At the PBE level, lithium thiogallate (space group Cm, No. 8) (remark: doubtful: it includes the strain energy of another functional's geometry) shows an energy relative to the Pna21 order of 120.5 meV/atom.
At the HSE06 level, CsAlSiO₄ (space group C2, No. 5) (remark: doubtful: it includes the strain energy of another functional's geometry) shows an energy relative to the Pna21 order of 16.48 meV/atom.